TiV3 (space group P4/mmm) was studied in WC, where its mean atomic volume equals 13.8 Å³/atom.